Calculations on Hf5AgIn4 in P4/mmm with PBEsol yield a volume of 20.3 Å³/atom.
With r2SCAN+D3(BJ), we obtain for BClBrI in P2_1/m (+0.5% (010) biaxial strain) a volume of 32.8 Å³/atom.
With PBEsol, we obtain for Mn6CN2 in P-31m (at 15 GPa) a volume of 8.8 Å³/atom.
With PBEsol, we obtain for C6H28N6S6Pb2 in P-1 a volume of 11.2 Å³/atom.
With SevenNet-l3i5 (machine-learned potential), we obtain for Cu2ZnGa2S5 in Cm (-1.2% biaxial strain in the (010) plane) a volume of 19.0 Å³/atom.
With PBEsol, we obtain for BaSrRhGe in R3m a volume of 33.9 Å³/atom.
Calculations on MgY2 in I4/mmm (+1.5% (100) biaxial strain) with r2SCAN+SOC yield a volume of 30.2 Å³/atom.
Calculations on NdAlH6 in R-3m with SevenNet-l3i5 (machine-learned potential) (remark: not the ground state) yield a volume of 9.3 Å³/atom.